DFT results

With HISS, we obtain for a regular Si atom (as a self-trapping site) near the interface of HfO2/SiO2 on Si(001) (first SiO₂/a-HfO₂ interface (no. 2), 0.2 Å inside the HfO₂, site coordination 4 O) (remark: one site in one model; shallow levels aren't counted) a stable charge across the gap of Si of 0.00 e.
Calculations on missing O atom near the interface of a SiO₂ film on Si(110) (d = 2.4 Å from interface 1 into a-SiO₂, local coordination 2 × Si) with HSE (remark: one site in one model; shallow levels aren't counted) yield a stable charge across the gap of Si of 0.00 e.
Calculations on missing N atom near the interface of a Si₃N₄ film on Si(111) (d = 4.5 Å from interface 1 into a-Si₃N₄, local coordination 3 × Si) with r²SCAN (remark: one site in one model; shallow levels aren't counted) yield a stable charge across the gap of Si of -1 e.
With r²SCAN, we obtain for interstitial oxygen near the interfaces of a Hf₀.₅Zr₀.₅O₂/SiO₂ bilayer dielectric on Si(001) (2.6 Å into the amorphous SiO2 from interface 4, the lower (001) face of Si against SiO2, bonded to 1 O + 1 Si at charge 0) (remark: one site in one model; shallow levels aren't counted) a stable charge across the gap of Si of 0.00 e.
With r²SCAN, we obtain for missing O atom near the interface of a Si₄O₅N₂ film on Si(001) (d = 4.8 Å from interface 2 into a-Si₄O₅N₂, local coordination 2 × Si) (remark: one site in one model; shallow levels aren't counted) a stable charge across the gap of Si of 0.00 e.